ZnCdHgSe3 (space group P3m1); DFT-LDA; volume 25.4 Å³ per atom